First-principles data

crystal, case, method, remark, "ΔEB(O 1s, initial state) with respect to the pristine-film O average [eV]", initial-state O 1s core-level shift (CLS) from the same atom's binding energy in the pristine structure [eV]
amorphous InGaZnO₄ quenched at 270 K/ps, "O atom (bonded to 1 In, 1 Ga and 1 Zn; 3.31 Å from the defect) at interstitial H (charge -1; as a hydroxyl; nearest metals Ga at 2.4 Å, In at 2.5 Å, Zn at 2.6 Å, In at 2.7 Å and Zn at 2.7 Å)", r2SCAN meta-GGA, "not checked against measurements; a learned potential made the glass; it may ionize in a larger cell; metals trap two of the electrons, and in HSE06 such forms are almost never as stable as charge +1; includes a lasting rearrangement of the glass; without the cell's charged background, about 0.2 eV higher per unit of positive charge; with the core hole its sign may differ", 0.25, 0.20
amorphous In-Ga oxide (In:Ga = 1:1), "O atom (bonded to 1 In and 2 Ga; to 3 Ga without the defect; 2.11 Å from the defect) at an O vacancy holding one H (charge +1; as H on metal; the missing O was bonded to 2 In and 1 Ga; nearest metals In at 1.8 Å, In at 2.0 Å, Ga at 2.8 Å, In at 3.6 Å and Ga at 3.7 Å)", r2SCAN meta-GGA, "not checked against measurements; a learned potential made the glass; includes a lasting rearrangement of the glass; without the cell's charged background, about 0.2 eV higher per unit of positive charge; with the core hole its sign may differ", -0.30, -0.45